| compound | case | theory | remark | number of film–electrode N–N contacts per unit area [per nm²] | d_min(film N–electrode N) [Å] | mean interatomic distance for film–electrode N···N contacts [Å] | surface density of contacts between the film's N and the electrode's V [per nm²] | length of the shortest contact between nitrogen in the film and vanadium in the electrode [Å] | mean interfacial bond length between film N and electrode V [Å] |
|---|---|---|---|---|---|---|---|---|---|
| a shorted capacitor of wurtzite Al0.67Sc0.33N (0001) between N-ended VN(111) electrodes | 8 cation planes thick, ordered alloy with zigzag chains of the rarer cation, rock-salt VN strained to fit the film, abrupt single-domain model, at the interface that the polarization points away from | r2SCAN+rVV10 | not checked against measurements; an electrode reconstructed | 3.6 | 1.44 | 1.44 | 3.6 | 1.80 | 1.80 |